Simulation summary

(101) surface of α-cristobalite SiO2 with Si-CH3 groups at a coverage of 4.9 nm⁻², surface O atom (bonded to 2 Si, and to Al of the adsorbate; 1.5 Å below the adsorbate-free surface's top heavy atom) beside intact adsorbed AlCl3, θ = 0.61 nm⁻² | r²SCAN on r²SCAN+rVV10 geometries | Q_Bader of O (ground state): -1.67 e | QTAIM charge of O in the presence of the core hole, including the hole's charge: -0.97 e
monoclinic HfO2 (space group P21/c), As on O's site, charge +1, on the O site with 3 Hf at 2.04 to 2.14 Å | DFT-r2SCAN | Q_O (Bader, single atom at r = 2.3 Å from the defect centre): -1.25 e | Q_Hf (Bader, single atom at r = 2.3 Å from the defect centre): 2.48 e | Q_Hf (Bader, single atom at r = 2.4 Å from the defect centre): 2.49 e | Q_Hf (Bader, single atom at r = 2.7 Å from the defect centre): 2.60 e | O QTAIM charge (single atom, 2.7 Å from the defect centre, lower-valued of 2 site types there): -1.36 e | Bader charge on a single O atom at 2.7 Å from the defect centre, the higher of 2 distinct values there: -1.29 e